Calculated properties

Within r²SCAN, S substituting for Cl in rock-salt CsCl (space group Fm-3m) (1 in 16) is found to have a ΔE_sub of 3.7 eV. GeSc2Se2Te2(100) (space group Imm2, No. 44) (8.3 Å thick) was studied in DFT-LDA, where its electron affinity (EA) equals 4.3 eV. the zirconium silver germanide Zr3Ag4Ge2 (space group P31m, No. 157) was studied in GGA-PBE, where its lattice constant a equals 6.943 angstrom and its c-axis length equals 4.066 angstrom. An ultrathin sheet of trigonal indium(III) sulfide (space group P-3m1, No. 164) (2 layers thick) was studied in HSE06@PBE, where its theoretical E_g^dir equals 1.756 eV. Measurements on bulk In2S3 (β, tetragonal, spinel type, I41/amd) find a smallest direct gap of 2.03 eV.